First-principles data

Ba2MgPd4Sn3 in #115 | r²SCAN | magnitude of C_Q(Mg) 6.55 MHz | maximum magnesium nuclear quadrupole resonance (NQR) frequency 1.97 MHz
Mg2PtBi in #123 | r²SCAN | magnitude of C_Q(Bi) 250 MHz | maximum bismuth nuclear quadrupole resonance (NQR) frequency 41.6 MHz